We ran DFT-PBEsol on hafnium at the (10-11)[1-210] symmetric tilt grain boundary in hcp ruthenium (area per solute atom of 0.66 nm²) (remark: the same calculation in r2SCAN missed its lab check) and found that its lowest segregation energy, referenced to a substitutional site in bulk Ru (negative values favour segregation) is -0.55 eV.

When B substituting for Si at the (011) twin boundary in C54 TiSi2 (solute loading 3.53 atoms nm⁻², a the shortest axis, c the longest) is calculated with r2SCAN + Landauer transport (remark: this method missed its lab check on pure metals' clean boundaries; may not be converged), the increase in resistance-area product over the clean boundary is 0.015 fΩ m², the areal resistance is 0.842 fΩ m², the mean electron reflection probability is 34.0 % and the area-normalised Landauer conductance, G/A is 0.4036 ×10¹⁵ S/m².

We ran HSE06 on r2SCAN geometries on an O atom (bonded to 1 Ga and 3 Zn; 2.58 Å from the defect) at an O vacancy holding two H (charge 0; as two H on metals; the missing O was bonded to 1 Ga and 3 Zn; nearest metals Zn at 1.6 Å, Ga at 1.9 Å, Zn at 1.9 Å, Zn at 3.0 Å and Zn at 3.2 Å) in a-GaZnO (Ga:Zn = 1:2) (remark: such values missed their lab check; a learned potential made the glass) and found that its nuclear quadrupole coupling constant C_Q of ¹⁷O is -2.53 MHz.

We ran r2SCAN+rVV10 on Mg-Si co-doped h-BN-like AlN (4.17% Mg, 4.17% Si of cation sites), constrained to be planar (fully relaxed, single Al44Mg2Si2N48 SQS) (remark: not checked against measurements) and found that its energy relative to the wurtzite-type (B4) structure is 224.2 meV per formula unit.

When the reaction SiMe3(NEt2) → SiMe3* + NEt2* (SiMe3(NEt2) = (diethylamino)trimethylsilane) on clean Cu(111) (A = 0.88 nm² per cell) is calculated with r2SCAN+rVV10 (remark: not checked against measurements), the ΔE_rxn (separated reactants → adsorbed products, surface annealed) is -0.63 eV.

When ethylenediamine-mediated hydrolysis of the Si–O linkage in the SiO2 model compound Si(OH)3-OSiH3 under aqueous conditions (extra explicit waters: 3, etchant: 1 M, mechanism: associative) is calculated with LC-ωPBE-D3(BJ)/SMD//B3LYP-D4 (remark: this method missed its lab check; the change with temperature is unreliable), the decadic logarithm of the Eyring–Polanyi rate per bond in s⁻¹ at 80 °C with etchant at 1 mol dm⁻³ is 3.7.

When the gas-phase dissociative electron attachment e⁻ + MoCp(OH) → Mo(OH) + Cp⁻ is calculated with ωB97M-V//ωB97X-D3(BJ) (remark: not checked against measurements), the reaction threshold energy from thermochemistry at 0 K is 2.32 eV.

When AlN (wurtzite), Mg content 6.25% and W content 2.08% of cation sites (fully relaxed, single Al44Mg3WN48 SQS) is calculated with r2SCAN+rVV10, the Bader charge of Al (average) is 2.50 e, the Bader charge of Mg (average) is 1.69 e, the Bader charge of W (average) is 2.52 e and the Bader charge of N (average) is -2.45 e.

When the reaction O-SiCl3* + H → O-SiCl2* + HCl (ligand's removal by a hydrogen atom; following O-H* + SiCl4 → O-SiCl3* + HCl; the grafted Si is bonded to one O of the surface) on α-cristobalite SiO2(101) with 4.9 single Si-OH groups per nm² (A = 1.63 nm² per surface cell) is calculated with transition-state theory on ωB97M-V//r2SCAN+rVV10 (remark: not checked against measurements), the log10 of the reaction rate per free site in s⁻¹ from the gas at 1 Torr and 100 °C is -6.8, the log10 of the reaction rate per free site in s⁻¹ from the gas at 1 Torr and 200 °C is -4.2, the log10 of the reaction rate per free site in s⁻¹ from the gas at 1 Torr and 300 °C is -2.5 and the log10 of the reaction rate per free site in s⁻¹ from the gas at 1 Torr and 400 °C is -1.3.

When the point defect Sb_N in β-trisilicon tetranitride (charge -1, spin 1/2, on the N site with 3 Si at a mean 1.74 Å, about Cs symmetry, nucleus: N with 3 Si at 1.73 to 1.77 Å, 3.09 Å from the atom with the most spin) is calculated with DD-PBE0 on HSE06 geometries (remark: this charge is never the stable one), the a_iso(¹⁴N) is 25.9 MHz, the dipolar hyperfine coupling T of ¹⁴N (A∥ = A_iso + 2T) is 1.78 MHz, the quadrupolar coupling constant CQ for nitrogen-14 is -2.28 MHz and the Voronoi spin population of the atom is 0.057 electrons.

When the reaction Ge-O + H2 → Ge-H + H-O of one molecule with one Ge-O bond in amorphous phase of GeO2 (transition state for one 1.77 Å Ge–O bond chosen for a low TS energy, attacked Ge bonded to 4 O, leaving O bonded to 2 Ge with a bond angle of 116°) is calculated with r2SCAN+rVV10 (remark: a learned potential made the glass; reducing the cations instead may be far more favourable), the imaginary frequency (rest of the glass fixed) is 1296 cm^-1, the distance between the attacked Ge and the leaving O is 1.96 Å, the Ge(attacked)–H(attacking, from the molecule) distance is 1.77 Å, the d(H_attacking–H_transferred) is 1.02 Å and the separation between the departing oxygen and the hydrogen being transferred is 1.25 Å.

We ran harmonic transition-state theory on rev-vdW-DF2 on the surface reaction cyclo[CH(SiH2)CHCHCHCH](ads) → cyclo[CH(SiH)CHCHCHCH](ads) + H(ads) on CoSi2(110) with mixed Co/Si termination (remark: this method missed its lab check on barriers; the saddle has no imaginary mode on a rigid slab) and found that its log₁₀ of the forward rate constant kf (s⁻¹) at 200 °C is 10.7, its log₁₀ of the forward rate constant kf (s⁻¹) at 300 °C is 11.1, its log₁₀ of the forward rate constant kf (s⁻¹) at 400 °C is 11.3 and its log10 of the reverse rate constant in s⁻¹ at 300 °C, per site at unit coverages is 11.8.

When an Au_Si-F_i pair in elemental silicon (charge +1, spin 1/2, about Cs symmetry, nucleus: F with 1 Si at 1.62 Å, part of the defect, 3.19 Å from the atom with the most spin) is calculated with DFT-HSE06 (remark: rough, as it's sensitive to the k-mesh; in a test radical the isotropic part was over 25% off the all-electron value), the ¹⁹F isotropic hyperfine interaction A_iso is -10.5 MHz and the ¹⁹F axial hyperfine parameter (A∥ − a_iso)/2 is 5.83 MHz.

We ran a collision-limit estimate on ωB97M(2)//PBE0-D3(BJ) on the gas-phase reaction Ti(SiH3)(NMe2)3 → Ti(NMe2)3 + SiH3 (remark: not checked against measurements) and found that its upper-limit estimate of log10(k∞ / s⁻¹) at T = 200 °C is -9.6, its upper-limit estimate of log10(k∞ / s⁻¹) at T = 300 °C is -4.7 and its upper-limit estimate of log10(k∞ / s⁻¹) at T = 400 °C is -1.3.

We ran rev-vdW-DF2 on *CH2CH → *CH2C + *H over Mo(111) (remark: not checked against measurements) and found that its surface reaction energy ΔE, each adsorbate in its own cell is -0.47 eV.

When Pca2₁ ZrO2 with an uncompensated oxygen-vacancy concentration of 1.56% of the O sublattice (epitaxial (001) film, in-plane biaxial strain of -2%, Zr32O63 supercell) is calculated with r2SCAN+rVV10 (remark: not checked against measurements), the one third of the trace of the static dielectric tensor at fixed strain is 23.5, the film k value (static, out-of-plane, fixed strain) is 26.0, the average high-frequency dielectric constant ε∞ is 5.28, the static k value along the long a-axis at fixed strain is 20.3, the static dielectric constant along b at fixed strain is 24.3 and the static dielectric tensor component ε33 at fixed strain, with 3 along the polar axis c is 26.0.

We ran DFT-HSE06 on the point defect C_i in 4H-carborundum (#186) (spin magnetic moments of 2 and 1 μB in charge states 0 and -1, respectively, metastable in charge state -1) (remark: the spin is unsure) and found that its (0/1-) acceptor level above the valence band is 2.80 eV and its (0/1-) acceptor level below the conduction band is 0.34 eV.

When an In atom (bonded to 6 O at 2.06 to 2.41 Å) (the lower in coupling of 2 such) in amorphous oxide with a metal composition of In:Ga:Zn = 3:2:1 (quenched structure 2, no defects) is calculated with r2SCAN with semicore states (remark: such values missed their lab check, which had only other elements; a learned potential made the glass), the C_Q (e²qQ/h) of ¹¹⁵In is -238 MHz.

When an In atom (with a share of the trapped electrons; neighbours O at 2.11, 2.13 and 2.41 Å; nearest metal Zn at 2.61 Å; 4.38 Å from the defect) at interstitial H (charge -1; as a hydroxyl; nearest metals Zn at 2.5 Å, Zn at 2.5 Å, Zn at 2.7 Å, Zn at 3.2 Å and Zn at 3.6 Å) in reduced-density amorphous InGaZnO4 (ρ = 5.53 g cm⁻³) is calculated with DFT-r2SCAN (remark: a learned potential made the glass; it may ionize in a larger cell; metals trap two of the electrons, and in HSE06 such forms are almost never as stable as charge +1; includes a lasting rearrangement of the glass), the Δns in the atomic sphere relative to the same atom without the defect is 0.23.

When P42/nmc-phase Hf0.5Zr0.5O2 (tetragonal) (-3% biaxial strain relative to the polar phase's (101) plane, lowest-energy orientation for this phase, one Hf16Zr16O64 SQS cell) is calculated with r2SCAN+rVV10 (remark: this method missed its lab check; functionals disagree widely), the one third of the trace of the static dielectric tensor at fixed strain is 37.1, the zero-frequency out-of-plane permittivity, strain-clamped, with the fourfold axis roughly 45° from the film normal is 42.1, the smallest principal component of the clamped static dielectric tensor is 16.7, the intermediate principal static κ at fixed strain is 37.7 and the highest principal static relative permittivity at constant strain is 56.9.

When an O atom (bonded to 2 In, 1 Ga and 1 Zn; to 2 In and 1 Ga without the defect; 3.25 Å from the defect) at interstitial H (charge -1; as a hydroxyl; nearest metals In at 2.7 Å, In at 2.7 Å, In at 2.9 Å, In at 3.0 Å and Ga at 3.0 Å) in amorphous oxide with a metal composition of In:Ga:Zn = 3:1:1 is calculated with HSE06 on r2SCAN geometries (remark: such values missed their lab check; a learned potential made the glass; metals trap two of the electrons, and in HSE06 such forms are almost never as stable as charge +1), the nuclear quadrupole coupling constant C_Q of ¹⁷O is 3.81 MHz.

When a free-standing (10-10) film of 6 cation layers cut from wurtzite (P63mc) AlN (2×1 cell, with 4 H2O taken up on each face per 31 Å² cell) is calculated with PBEsol on r2SCAN+rVV10 geometries (remark: not checked against measurements), the energy with respect to bulk wurtzite (P63mc) and gas-phase H2O at 0 K is -376.4 meV per cation.

We ran PBE0-D3(BJ)//ωB97X-D3(BJ) on gaseous VO(OMe)2⁻ (triplet, anion of: dimethoxooxovanadium) (remark: the singlet is spin-contaminated, so the true gap may differ much) and found that its triplet-to-singlet electronic energy change is 0.24 eV.

We ran DFT (LDA) on tetragonal (P42/nmc) ZrO2 with Ti on 12.5% of the cation sites (clamped to the polar phase's (001) plane at -2% biaxial strain, in its own lowest orientation, one quasi-random Zr28Ti4O64 cell) (remark: not checked against measurements) and found that its average high-frequency dielectric constant ε∞ is 5.80.